At the a mean-field microkinetic model on r²SCAN+rVV10//rev-vdW-DF2 (worse than guessing on published processes) level, Mo thermal ALD on Mo(110) with a Mo(toluene)2–O2 pulse sequence (doses: 10 Pa for 2 s then 100 Pa for 10 s, with 5 s purges) (remark: this model missed its lab check; depends on steps whose barriers are unknown; the model has no sink for the precursor's carbon, so any that stays limits growth; saturation is unsure, as dense layers rebuild the surface; no growth of Mo, with solid MoO2 favoured; that may be false, as this functional puts deposition too far uphill; the lack of growth may be false, as a ligand can't leave in the model) shows a net GPC (Mo, 100 °C) of 0.00 atoms/nm², a net GPC (Mo, 200 °C) of 0.00 atoms/nm² and a net GPC (Mo, 300 °C) of 0.00 atoms/nm².

At the r²SCAN+rVV10 level, the removal of one surface atom as H2O(g) on rearranged form of bare β-Ga2O3(010), after adsorbing 7.3 HCl per nm² (1.37 nm² cell) (remark: not checked against measurements; a rebuilt layer, which a real surface needn't reach; an upper bound) shows a ΔE_rem (minimum over sites found, any ligands supplied by the surface) of 1.10 eV.

At the rev-vdW-DF2 level, one Na atom on free-standing monolayer 1H-TaS2 with one S vacancy in the upper face (where it lands from above) shows a Bader charge on the Na atom of 0.89 e, a Na magnetic moment (Hirshfeld) of 0.00 μ_B, a M_tot of 0 μ_B and a shortest sodium–sulfur distance of 2.79 angstrom.

According to ωB97X-D3(BJ), the gas-phase protolysis Ir(EtCp)(chd) + N2H4 → Ir(NH2NH)(chd) + EtCpH (EtCpH: 1-ethylcyclopentadiene, chd: 1,3-cyclohexadiene) has a length of the new iridium–nitrogen bond in the first reaction product of 1.98 angstrom, a Mayer bond order of the first product's new iridium–nitrogen bond of 1.31, a first product's Hirshfeld charge on iridium of 0.10 e, a r_H–C (new bond in product 2) of 1.11 angstrom and a Mayer bond order (MBO) of the newly formed H–C bond in the second product of 0.92.

According to r²SCAN+rVV10, HNEt2 adsorbed on bare Rh(111) (intact molecule, surface coverage 1.01 nm^-2) has a Q_Bader(adsorbate), net of 0.16 e and a ΔΦ_ads of -1.34 eV.

At the r²SCAN+rVV10 level, monoclinic (P21/c) Hf0.5Zr0.5O2 with Y on 12.5% of the cation sites and W on 6.25% of the cation sites (stress-free, one quasi-random Hf13Zr13Y4W2O64 cell) shows an average QTAIM atomic charge of Y of 2.24 e, an average QTAIM atomic charge of Hf of 2.72 e, an average QTAIM atomic charge of Zr of 2.68 e, an average QTAIM atomic charge of W of 3.13 e and an average QTAIM atomic charge of O of -1.33 e.

At the DD-PBE0 on HSE06 geometries level, Ni_Si in 4H-SiC (P6_3mc) (4H polytype, charge -2, spin 1, on the hexagonal site of Si, about C3v symmetry, nucleus: Ni with 4 C at 2.01 to 2.03 Å, part of the defect and with the most spin) (remark: transition-metal guests' couplings missed their lab check; the orbital term is left out, and may be large) shows a dipolar hyperfine parameter T for ⁶¹Ni (A_∥ = A_iso + 2T) of 18.9 MHz.

At the GGA-PBEsol level, GaN in the flat-layer P6_3/mmc-type hexagonal structure (planarity imposed), 4.17% of cation sites occupied by Er (zero stress, one Ga46Er2N48 special quasirandom structure (SQS)) (remark: not checked against measurements) shows a lattice constant a of 3.337 angstrom and a lattice constant c of 4.713 angstrom.

According to r²SCAN, an O atom (bonded to 2 In, 1 Ga and 1 Zn at 1.91 to 2.26 Å) in amorphous multicomponent oxide with In, Ga and Zn cations in a mole ratio of 4:2:3 (pristine, quenched model 1) (remark: such values missed their lab check; a learned potential made the glass) has an electric quadrupole coupling constant C_Q of the O-17 nucleus of 2.92 MHz and an asymmetry parameter η of the electric field gradient tensor of 0.69.

At the RPBE + dilute-defect thermodynamics with r²SCAN vibrations level, V_Sc in ScAl2 (Fd-3m) (remark: the same calculation in r2SCAN missed its lab check on diffusion in compounds) shows a base-10 logarithm of the equilibrium number of defects per lattice site at 400 °C in the stoichiometric compound of -13.2, a base-10 logarithm of the equilibrium number of defects per lattice site at 400 °C in off-stoichiometric material with 0.2 at.% excess aluminum of -8.9 and a base-10 logarithm of the equilibrium number of defects per lattice site at 400 °C in off-stoichiometric material with 0.2 at.% excess scandium of -17.6.

According to r²SCAN+rVV10, the reaction PH2C(CH3)3(g) → PHC(CH3)3* + H* (dissociative adsorption; PHC(CH3)3 goes to the In atom and H to the P atom) at two top atoms that surface each other across a trough (bare In and bare P) on pristine (110) facet of InP (calculated in a cell of 1.47 square nanometers) (remark: not checked against measurements) has a pre-reaction adsorption energy (negative = energetically favorable) of -1.17 eV and a ΔE from reactants at infinite separation to product of -0.61 eV.

According to transition-state theory on PBEsol with r²SCAN+rVV10's prefactor, an isolated Al adatom on Au(111) (remark: the same calculation in r2SCAN+rVV10 missed its lab check on barriers) has a jump rate per path along the easiest diffusion direction at 25 °C of 1.1e+11 s⁻¹.

According to r²SCAN + T-matrix and Boltzmann transport, the oxygen monovacancy (V_O) in MgO (Fm-3m) (+2 charge state, excluding phonon scattering by free carriers) (remark: this method missed its lab check on dopants that give free carriers; the defect's scattering is probably a little low; a lower structure may have been missed; this charge state may not be the stable one) has a lattice thermal conductivity (LTC) with 1 × 10^17 defects/cm^3 at room temperature of 53.8 W/(m K), a phonon thermal conductivity at room temperature and a defect density of 1 × 10¹⁸ cm⁻³ of 53.6 W/(m K), a 300 K lattice thermal conductivity at a defect density of 1E19 cm-3 of 52.1 W/(m K), a 300 K lattice thermal conductivity at a defect density of 1E20 cm-3 of 42.4 W/(m K) and a 300 K lattice thermal conductivity at a defect density of 1E21 cm-3 of 21.7 W/(m K).

At the optB88-vdW//rev-vdW-DF2 level, the reaction NH2* + O* → NH* + OH* on Si-terminated MnP-type RhSi(011) (axes b < a < c) (remark: the same calculation in rev-vdW-DF2 missed its lab check; the top lies below the separated reactants or products) shows an E_TS − E_IS, with the reactants adsorbed separately as the initial state of 0.18 eV.

According to rev-vdW-DF2, Al(C2H5)2 adsorbed on the Al/Sc-terminated Al3Sc(111) surface (remark: this method missed its lab check) has an E_f [reference phases: Al(s), CH4(g), H2(g)] of 1.71 eV.

According to r²SCAN molecular dynamics, one impact of a neutral 42 eV Ar atom on graphite(0001) surface (normally incident, aimed 0.70 Å from one top-layer C atom and 0.72 Å from another, substrate temperature 0 K, depths relative to the highest substrate atom, negative above it) (remark: one trajectory, not a mean) has a projectile KE after 63.3 fs of 0.30 eV, a projectile KE after 84.9 fs of 4.40 eV, a projectile KE after 97.4 fs of 6.26 eV, a projectile KE after 108.5 fs of 6.71 eV, a projectile KE after 119.3 fs of 6.87 eV and a projectile KE after 130.5 fs of 6.89 eV.

At the HISS level, tungsten on the hafnium site near the interface of a-HfO2 on a-InGa3Zn2O8 (z = 0.6 Å into a-HfO2 (z = 0 at interface 2), bonding neighbors: 6 O) (remark: one site in one model; the same calculation in HSE06 missed its lab check) shows a U_eff (q = +1) of 0.82 eV.

According to HSE06 on r²SCAN geometries, a Zn atom (neighbours O at 1.87, 1.91, 1.94 and 2.09 Å; nearest metal Zn at 3.07 Å; 3.91 Å from the defect) at interstitial H (charge 0; as H on metal; nearest metals Zn at 1.7 Å, Ga at 2.4 Å, In at 2.7 Å, Zn at 2.8 Å and Ga at 2.9 Å) in glassy InGaZnO4 (remark: a learned potential made the glass; the structure isn't a minimum in HSE06; the isotropic part lacks core polarization; this form is never the stable one in HSE06) has a ⁶⁷Zn isotropic hf coupling of -3.1 MHz, a principal ⁶⁷Zn HFCC (smallest in magnitude) of -0.8 MHz, a principal ⁶⁷Zn hyperfine coupling constant of intermediate magnitude of -3.6 MHz and a principal ⁶⁷Zn HFCC (largest in magnitude) of -4.8 MHz.

At the GGA-PBEsol level, B-substituted polar orthorhombic Hf0.5Zr0.5O2 with B on 6.25% of cation sites and 1.56% of the O sites vacant to compensate it (fully relaxed (zero stress), one Hf15Zr15B2O63 SQS realization, single ferroelectric domain, Voigt axes 1 ∥ long lattice vector and 3 ∥ P counted from fluorite) (remark: not checked against measurements) shows a stiffness coefficient C11 of 327 GPa, a stiffness coefficient C22 of 348 GPa, a stiffness coefficient C33 of 361 GPa, a stiffness coefficient C23 of 119 GPa, a stiffness coefficient C13 of 111 GPa and a stiffness coefficient C12 of 123 GPa.

At the r²SCAN level, interstitial vanadium (V, which isn't a vacancy) in diamond cubic Si (Fd-3m) (in its lowest form at each charge) shows a relaxation volume (charge state +2, electron reservoir at the VBM) of 7.7 Å^3, a relaxation volume in charge state +2 with the Fermi level at the conduction band minimum of 2.0 Å^3, a sensitivity of the defect formation energy to biaxial tensile strain in the (001) plane, charge state +2, electron chemical potential at the VBM of -59 meV/% and a strain derivative of the defect formation energy under uniaxial tension along [110], charge state +2, Fermi level at the VBM of -28 meV/%.

At the ωB97M-V//r²SCAN+rVV10 level, O2 on trimethylsilylated α-cristobalite SiO2(101) (2.4 OSiMe3 and 2.4 OH per nm²) (coverage 0.61 per nm², reacted: CH3O2 (with CH3 from the surface, on Si)) (remark: not checked against measurements; one of several forms of this termination; other products may be lower) shows a reactive chemisorption energy, gas-phase reference (negative = exothermic) of -2.11 eV.

At the HSE06 ΔSCF on r²SCAN geometries level, Rh_i in corundum (Al2O3) (charge +3, atom: Rh with 6 O at 1.95 to 2.06 Å and 1 Al at 2.25 Å, part of the defect) (remark: such values missed their lab check, which had only other elements) shows a Rh 3d core-level shift with respect to Rh_Al in the 0 charge state of 1.81 eV.

At the transition-state theory on r²SCAN+rVV10 (no better than guessing on published processes) level, the initial uptake of tricarbonyl(2,3-dimethylbutadiene)ruthenium with no inhibitor on bare ruthenium(0001) versus amorphous Al2O3, OH coverage 7.2 nm⁻² (precursor supplied at 10 Pa) (remark: this method missed its lab check on sticking probabilities; first steps on ideal surfaces, not a film's selectivity; one patch of a glass that a learned potential made; the limits are for a further step that takes 1 s or no time; the slab has a lower form; this approach missed its lab check on selectivity; uptake on Ru(0001) may be too high) shows a lower bound on the orders of magnitude by which uptake is faster on Ru(0001) than on Al2O3 at 150 °C of 9.6, a lower bound on the orders of magnitude by which uptake is faster on Ru(0001) than on Al2O3 at 250 °C of 8.8, a lower bound on the orders of magnitude by which uptake is faster on Ru(0001) than on Al2O3 at 350 °C of 8.3, an upper limit of log10 of the uptake rate on Ru(0001) over that on Al2O3 at 150 °C of 13.4, an upper limit of log10 of the uptake rate on Ru(0001) over that on Al2O3 at 250 °C of 11.9 and an upper limit of log10 of the uptake rate on Ru(0001) over that on Al2O3 at 350 °C of 10.9.

According to B2GP-PLYP-D3(BJ)//ωB97X-D3(BJ), gaseous AlMe2Et (name: ethyldimethylaluminium) (remark: not checked against measurements; the ion is at best metastable) has an adiabatic electron affinity of -0.09 eV and a VDE (anion) of 0.63 eV.